DFT results

DFT-r2SCAN run on Y3Mg3IrCuAg (space group P-6, No. 174) finished: ρλ figure of merit along the worst transport axis = 24.6 ×10⁻¹⁶ Ω m²
DFT-r2SCAN run on Ca-Y-Zn compound Ca4YZn5 (space group P4/mmm, No. 123) finished: ΔEf = -0.26 eV atom⁻¹
r²SCAN+U+rVV10 run on AgMn3I8 (silver manganese iodide) (space group C2/m, No. 12) finished: orbital-resolved DOS at EF for Ag 4d (eV⁻¹ per Ag atom) = 0.61, orbital-resolved DOS at EF for Mn 3d (eV⁻¹ per Mn atom) = 0.034, orbital-resolved DOS at EF for I 5p (eV⁻¹ per I atom) = 0.45
DFT-r2SCAN run on Ca2P2O7 (space group C2/m, No. 12) finished: electric field gradient (EFG) Vzz at calcium nuclei = 2.78 ×10²¹ V/m², (Vxx − Vyy)/Vzz at the Ca site = 0.25, size of the Ca NMR quadrupolar coupling CQ = 2.74 MHz, Ca NQR frequency ν_NQR (highest line) = 0.584 MHz, electric field gradient (EFG) Vzz at phosphorus nuclei = 6.83 ×10²¹ V/m², (Vxx − Vyy)/Vzz at the P site = 0.08
DFT-r2SCAN run on Ba2SiO4 (space group Pnma, No. 62) finished: elastic constant C44 = 41.4 GPa, elastic constant C55 = 37.1 GPa, elastic constant C66 = 27.6 GPa
DFT-r2SCAN run on Sr2Pd3PtSb4 (strontium palladium platinum antimonide) (space group P-4m2, No. 115) finished: average Sr Bader charge = 1.45 e, average Pd Bader charge = -0.67 e, average Pt Bader charge = -0.98 e, average Sb Bader charge = 0.02 e
DFT-r2SCAN run on CaMg2Pd4Sn (space group R-3m) finished: ε2 at 3 eV excluding the intraband (Drude) term = 9.6, ε2 at 5 eV excluding the intraband (Drude) term = 4.9
DFT-r2SCAN run on Ni6Ge2P (space group P-62m, No. 189) finished: hyperbolic spectral bandwidth Δ(ħω) = 0.00 eV, average interband contribution to Im(ε) in the 800–2500 nm range = 28
r²SCAN+U+rVV10 run on RbCuSbCl6 (space group P1, No. 1) finished: ΔEf = -1.17 eV atom⁻¹
DFT-r2SCAN run on Sr-Mg-Pt compound SrMg4Pt (space group Pmma, No. 51) finished: R at λ = 450 nm = 66 %, R at λ = 550 nm = 69 %, R at λ = 633 nm = 67 %, R at λ = 650 nm = 69 %
DFT-r2SCAN run on LaNb8O14 (lanthanum niobium oxide) (space group Pbam, No. 55) finished: orbital-resolved DOS at EF for La 5d (eV⁻¹ per La atom) = 0.085, orbital-resolved DOS at EF for La 4f (eV⁻¹ per La atom) = 0.14, orbital-resolved DOS at EF for Nb 4d (eV⁻¹ per Nb atom) = 0.36, orbital-resolved DOS at EF for O 2p (eV⁻¹ per O atom) = 0.038
DFT-r2SCAN run on CoNi2PtN (cobalt nickel platinum nitride) (space group P4/mmm, No. 123) finished: B0 = 237 GPa
r²SCAN+rVV10 run on K4Br2ClF (space group Imma, No. 74) finished: electric field gradient (EFG) Vzz at chlorine nuclei = 1.61 ×10²¹ V/m², (Vxx − Vyy)/Vzz at the Cl site = 0.60, size of the Cl NMR quadrupolar coupling CQ = 3.18 MHz, Cl NQR frequency ν_NQR (highest line) = 1.68 MHz, electric field gradient (EFG) Vzz at fluorine nuclei = 0.76 ×10²¹ V/m², (Vxx − Vyy)/Vzz at the F site = 0.28
DFT-r2SCAN run on Sr-Pd-Cu-Ga compound SrPd2CuGa4 (space group R-3m, No. 166) finished: λ_dip (reflectance) = 410 nm, R at the reflectance dip = 39 %
DFT-r2SCAN run on Rh6Ga5Ge (space group Cmmm) finished: real part of the dielectric function at 633 nm = 3.4, ε2 at 633 nm = 16
DFT-r2SCAN run on SrCaNi2P2 (strontium calcium nickel phosphide) (space group P-3m1, No. 164) finished: average Sr Bader charge = 1.37 e, average Ca Bader charge = 1.42 e, average Ni Bader charge = -0.27 e, average P Bader charge = -1.13 e